Computed values

## AlHfTaO6 in P4_2nm
r²SCAN results
reciprocal of the direction-averaged inverse hole effective mass: 1.893 m₀

## YFe in P63/mmc
r²SCAN results
formation energy: 0.33 eV per atom

## MnPd in P4/mmm, +3% equibiaxial strain in (001), other strain components zero
PBEsol results
remark: not the ground state
magnetic moment: 2.23 μ_B/atom

## W4Mo3 in R-3m, under biaxial strain of -2.4% in the (0001) plane
PET-MAD-S 1.6 (machine-learned potential) results
E_strain: 22.68 meV/atom
half-trace of the in-plane stress tensor (compression negative): -9.778 GPa

## In3Ga3Sb2As4 in P3m1
PBEsol results
average volume per atom: 27.5 Å³ per atom

## Nb2MoWSe8 in Pm, under biaxial strain of -2% in the (001) plane
r²SCAN+D3(BJ) results
average volume per atom: 20.5 Å³ per atom

## Cs2PbHgCl6 in Fm-3m, -1.2% [111] uniaxial strain
HSE06 results
average volume per atom: 33.4 Å³ per atom

## Hf2VS5Te in P3m1
PBEsol+SOC results
D(E) averaged from about 0.2 eV below to about 0.2 eV above E_F: 0.378 states/eV per atom
maximum spin magnetic moment on a single atom: 1.251 Bohr magnetons
largest orbital moment magnitude on any atom: 0.022 Bohr magnetons

## Pb2Sn2MgTe5 in R3m
PBEsol results
remark: doubtful: the gap is so narrow that the bands may be inverted
reciprocal of the direction-averaged inverse hole effective mass: 0.090 m₀

## Zr3TiO8 in P-43m, -1.2% biaxial strain in the (001) plane
rigid-ion Morse (force field) results
E_strain: 5.959 meV/atom
half-trace of the in-plane stress tensor (compression negative): -7.354 GPa

## Mn4Pt2CuAu in C222
SevenNet-l3i5 (machine-learned potential) results
formation energy: -0.10 eV per atom

## 4H-germanium, shear strain of +3% between the [0001] and [11-20] directions
optB88-vdW results
E_strain: 2.390 meV/atom
shear stress τ: 1.071 GPa

## platinum(II,IV) oxide in Pm-3n
r²SCAN results
average volume per atom: 12.6 Å³ per atom

## CoNi4Al5 in P3m1, under biaxial strain of -2.4% in the (0001) plane
LDA results
magnetic moment: 0.09 μ_B/atom

## C26H16O2 in P2_1/c, 0.5 GPa
r²SCAN+D4 results
remark: doubtful: the cell isn't fully relaxed
reciprocal of the direction-averaged inverse hole effective mass: 1.744 m₀

## LiScRhSb in F-43m
AM05 results
average electron effective mass: 0.50 m₀